| Compound | Symmetry | System | Method | Remark | ⁹¹Zr isotropic hyperfine coupling constant [MHz] |
|---|---|---|---|---|---|
| monoclinic HfZrO4 | Pc | La incorporated on the Hf sublattice (La(Hf)), polar orthorhombic phase, Hf and Zr in alternate (001) planes, charge +2, spin 3/2, about C1 symmetry, nucleus: Zr with 7 O at 2.03 to 2.28 Å, 7.65 Å from the atom with the most spin | PBEsol on HSE06 geometries | a lower, rearranged state exists; the defect's images may have set the spin's place; the isotropic part is numerically unsure by about 3 MHz; the isotropic part lacks core polarization | -2.80 |
| monoclinic ZrO2 | - | Zr vacancy defect (Vac(Zr)), charge -1, spin 1/2, about C1 symmetry, nucleus: Zr with 7 O at 2.06 to 2.28 Å, 5.8 Å from the atom with the most spin | PBEsol on HSE06 geometries | the state is in doubt; the isotropic part is numerically unsure by about 3 MHz; the isotropic part lacks core polarization | -1.27 |
| alpha-quartz SiO2 | P3221 | vacancy–Zr complex (Vac(O)–Zr(Si)), charge -1, spin 1/2, about C1 symmetry, nucleus: Zr with 3 O at 1.98 to 2.01 Å, part of the defect and with the most spin | r²SCAN on HSE06 geometries | hardly checked against measurements for such a metal; much of the isotropic part may be the PAW potential's error; the isotropic part is numerically unsure by about 3 MHz; the orbital term is left out, and may be large; the isotropic part lacks core polarization; in a test radical the isotropic part was over 25% off the all-electron value | 4.05 |